beta-tin nitride, O replacing N (site 1 of 2), 1 out of 16; DFT-PBEsol; cell length a: 8.839 Å; cell length c: 3.459 Å; doped-site bond distance d_avg, averaged over the 3 nearest neighbours: 2.091 Å; atomic volume change ΔΩ/Ω0: 0.875 %
ordered Ta0.5Nb0.5As0.25P0.75 (Cm), Mo replacing Ta (site 2 of 4), with 12.5% molybdenum; DFT-PBEsol; cell length a: 11.80 Å; b-axis length: 3.342 Å; cell length c: 13.36 Å; doped-site bond distance d_avg, averaged over the 6 nearest neighbours: 2.527 Å; atomic volume change ΔΩ/Ω0: -0.536 %
CaB6 (Pm-3m); DFT-PBE; cell length a: 4.148 Å [observed: a = 4.153 Å (CaB6 type)]
Si3GeSn2 (Imm2); DFT (r2SCAN); cell length a: 4.097 Å; b-axis length: 4.129 Å; cell length c: 17.70 Å; density ρ: 4.374 g/cm^3; nearest-neighbor distance averaged over all atoms: 2.481 Å; shortest distance between non-H atoms: 2.417 Å
ordered Cd0.5Zn0.5In2O4 (F-43m); DFT-PBE; cell length a: 9.201 Å
monoclinic sodium carbonate, B replacing C, with 12.5% boron; DFT (r2SCAN); cell length a: 8.827 Å; b-axis length: 5.300 Å; cell length c: 5.951 Å; doped-site bond distance d_avg, averaged over the 3 nearest neighbours: 1.354 Å; atomic volume change ΔΩ/Ω0: 0.581 %
LiNbO3-type zinc metagermanate (R3c); DFT-PBEsol; cell length a: 5.035 Å; cell length c: 13.09 Å
WSTe (P-6m2), under -1.2% of biaxial strain in the (0001) plane; PBE+D3(BJ); cell length a: 3.271 Å; cell length c: 13.03 Å
silicon carbide (R-3m), Ga replacing Si, with 7.14% gallium; DFT-PBE; cell length a: 3.102 Å; cell length c: 16.13 Å; doped-site bond distance d_avg, averaged over the 3 nearest neighbours: 2.039 Å; atomic volume change ΔΩ/Ω0: 0.957 %
ordered In0.5Ga0.5P0.5Sb0.5 (P3m1); DFT-PBEsol; cell length a: 4.225 Å; cell length c: 6.959 Å; density ρ: 5.206 g/cm^3; nearest-neighbor distance averaged over all atoms: 2.482 Å; shortest interatomic distance: 2.368 Å
GeSi2N4 (Pm); DFT-PBEsol; cell length a: 7.758 Å; b-axis length: 2.967 Å; cell length c: 7.766 Å; density ρ: 3.957 g/cm^3; nearest-neighbor distance averaged over all atoms: 1.754 Å; interaxial angle β in the conventional cell: 119.8 °
NbWS3Se (P1), P replacing Se (next to 2 Nb and 1 W), 1 out of 4; r2SCAN+D3(BJ); cell length a: 3.285 Å; b-axis length: 5.692 Å; cell length c: 12.78 Å; doped-site bond distance d_avg, averaged over the 3 nearest neighbours: 2.434 Å; atomic volume change ΔΩ/Ω0: -0.554 %